Computed values

According to r2SCAN+U, PaWO4 (I-4m2) has a mh* (ab plane) of 2.2 m_e and a hole effective mass along the c axis of 38 m_e.
At the r2SCAN level, Tm2CuB4O10 (P2_1/c) shows a hole eff. mass (5° from a) of 27 m_e and a mh* (∥ b) of 35 m_e.
According to r2SCAN, LiPbVO5 (C2/c) has a mh* (18° from c) of 3.5 m_e, a hole effective mass mh* at 18° from the (100) normal of 7.7 m_e and a mh* (∥ b) of 11 m_e.
According to r2SCAN+rVV10, C14H34N4O4 (P-1) has a hole effective mass mh* at 4° from [010] of 19 m_e.
At the r2SCAN+rVV10 level, C28H18N4O8Zn2 (P-1) shows a hole effective mass along b* of 8.8 m_e, a mh* (8° from c) of 13 m_e and a hole effective mass mh* at 12° from the (100) normal of 23 m_e.
At the r2SCAN+rVV10 level, CaIn2I2Br2 (C2/m) shows a hole eff. mass (3° from a) of 0.77 m_e, a mh* (∥ b) of 1.3 m_e and a hole eff. mass (3° from ab-plane normal) of 2.3 m_e.
At the r2SCAN level, La2ZnTi2O8 (P-4m2) shows a mh* (ab plane) of 1.5 m_e.
At the r2SCAN+rVV10 level, NaCaRuCl6 (P-31c) shows a mh* (ab plane) of 11 m_e and a hole effective mass along the c axis of 28 m_e.